crystal  symmetry  functional  result
fergusonite LuNbO$_4$  -  PBEsol  density 7.86 g/cm³
GdSbO$_4$  #88  r2SCAN+rVV10  bulk modulus 144 GPa
NiFeF$_6$  #2  r2SCAN+U  formation energy -2.22 eV/atom
cubic B$_{6}$CuS$_{3}$  F4$_{1}$32  r2SCANh  formation energy -0.34 eV/atom